First-principles data

Calculations on a Ti atom (in C6H18N3Ti; bonded to 3 N, and to O of the surface) of the adsorbed product of the step O-H* + Ti(NMe2)4 → O-Ti(NMe2)3* + HNMe2 on AlN(10-10) surface with every topmost Al capped by one OH and every topmost N by one H (coverage 1.08 per nm²) with r2SCAN on r2SCAN+rVV10 geometries (remark: the surface is metastable, as it has a lower form; the product may have lower forms) yield a Bader effective charge of titanium in the ground state of 2.09 e, a Bader charge on Ti in the core-hole state, including the charge of the hole of 1.83 e and an increase in the adsorbate's Bader electron population with the core hole (an overestimate of the charge transfer) of 0.30.
With r2SCAN on r2SCAN+rVV10 geometries, we obtain for a surface Ti atom (bonded to 5 N, and to N of the adsorbate; 0.2 Å above the adsorbate-free surface's top heavy atom) beside the adsorbed product of the step Zr(NEtMe)4 → Zr(NEtMe)3* + NEtMe* on clean TiN(100) surface (coverage 0.86 per nm²) (remark: the product may have lower forms) a Bader effective charge of titanium in the ground state of 1.96 e and a Bader charge on Ti in the core-hole state, including the charge of the hole of 1.59 e.
Calculations on a Ti atom (in Cl3Ti; bonded to 3 Cl, and to As of the surface) of the adsorbed product of the step TiCl4 → TiCl3* + Cl* on clean GaAs(110) surface (coverage 0.74 per nm²) with r2SCAN on r2SCAN+rVV10 geometries (remark: the product may have lower forms) yield a Bader effective charge of titanium in the ground state of 1.81 e.
With r2SCAN on r2SCAN+rVV10 geometries, we obtain for a surface Ti atom (bonded to 5 O, and to O of the adsorbate; 2.5 Å below the adsorbate-free surface's top heavy atom) beside intact adsorbed HCOOH on chlorinated rutile TiO2(110), with 2.6 terminal Cl and 2.6 bridging Cl per nm² (coverage 0.87 per nm²) a Bader effective charge of titanium in the ground state of 2.35 e.
Calculations on titanium interstitial migration in orthorhombic Mo2C (molybdenum hemicarbide) (Pbcn, no. 60) (axes a < c < b) with r²SCAN yield a Bader charge of Ti in the lowest-energy configuration of 1.14 e, a local magnetic moment on Ti in the most stable configuration of 0 μ_B, a defect relaxation volume in the ground state of 14.1 Å3, a minimum Ti-C distance in the ground state of 2.26 Å and a minimum Ti-Mo distance in the ground state of 2.33 Å.
With r²SCAN, we obtain for a Ti atom (bonded to 5 N at 2.00 to 2.13 Å and 1 F at 2.17 Å; bonded to the added F; 4.1 Å into the electrode from the electrode's other outer plane) at interstitial F (2.3 Å into the electrode from the electrode's outer plane) in a stack of amorphous HfO2 between TiN(001) electrodes with 5.2 more O per nm² (remark: one small model of the interface; the stack has a lower, rebuilt form; includes a wider rearrangement of the stack; atoms move off their sites; a lower structure may be missing) a Bader atomic charge QB(Ti) in the electronic ground state of 1.80 e.
With r²SCAN, we obtain for vacancy-assisted titanium migration in cubic Mo3Si (trimolybdenum silicide) (Pm-3n, no. 223) (on Mo's site, paired with a vacancy of Mo) a Bader atomic charge of titanium in the transition-state configuration of 1.21 e, a magnetic moment of Ti at the transition state of 0 μ_B, a relaxation volume at the saddle point of -1.9 Å3, a shortest Ti-Mo interatomic distance at the saddle point of 2.43 Å and a shortest Ti-Si interatomic distance at the saddle point of 2.68 Å.
Calculations on the complex formed by a substitutional zirconium impurity at the hafnium site and a substitutional titanium impurity at the hafnium site in monoclinic hafnium(IV) oxide (charge 0, atom: Ti with 7 O at 1.89 to 2.31 Å, part of the defect) with r²SCAN yield a ground-state partial charge on titanium from Bader analysis of 2.32 e.
Calculations on the complex formed by fluorine at an interstitial site and a substitutional titanium impurity at the silicon site in 4H-carborundum (4H polytype, charge -1, on the Si site with 4 C at 1.89 to 1.90 Å, atom: Ti with 1 F at 1.92 Å and 4 C at 2.02 to 2.06 Å, part of the defect) with r²SCAN yield a ground-state partial charge on titanium from Bader analysis of 1.81 e.
Calculations on vacancy-assisted titanium migration in cubic RuAl (ruthenium monoaluminide) (Pm-3m, no. 221) (starting from Ti on Ru's site and a vacancy of Ru, whose lowest pair has Ti moved to Al's site) with r²SCAN yield a Bader atomic charge of titanium in the transition-state configuration of 1.32 e, a magnetic moment of Ti at the transition state of 0 μ_B, a relaxation volume at the saddle point of 7.8 Å3, a shortest Ti-Ru interatomic distance at the saddle point of 2.35 Å and a shortest Ti-Al interatomic distance at the saddle point of 2.77 Å.
With r²SCAN, we obtain for a Ti atom (bonded to 4 N at 1.98 to 2.17 Å and 2 O at 2.15 to 2.22 Å; 3.2 Å from the defect's centre; in the electrode's outer plane) at Al on N's site (2.1 Å into the amorphous Al2O3 from the electrode's outer plane) in a stack of amorphous Al2O3 sandwiched between TiN(001) electrodes with 5.2 additional O atoms/nm² (remark: one small model of the interface; the stack has a lower, rebuilt form; includes a wider rearrangement of the stack; atoms move off their sites) a Bader atomic charge QB(Ti) in the electronic ground state of 1.95 e.
Calculations on a Ti atom (bonded to 1 O at 2.02 Å and 4 N at 2.04 to 2.17 Å; 2.2 Å from the defect's centre; in the electrode's outer plane against the amorphous HfO2) at an N vacancy (in the electrode's outer plane against the amorphous HfO2) in a stack of TiN(001)/a-HfO2/a-SiO2/TiN(001) with 1.7 nm⁻² of excess O with r²SCAN (remark: one small model of the interface; the stack has a lower, rebuilt form) yield a Bader atomic charge QB(Ti) in the electronic ground state of 1.75 e.